At the CHGNet 0.3.0 (machine-learned potential) level, CsCl-type FeSi (+2% biaxial (110) strain at constant perpendicular cell length) shows a strain energy E_s of 11.21 meV/atom and an average in-plane stress (tensile positive) of 7.835 GPa.

According to LDA, monoclinic TeOSe [P2_1/m] has a volume per atom of 18.4 Å³/atom.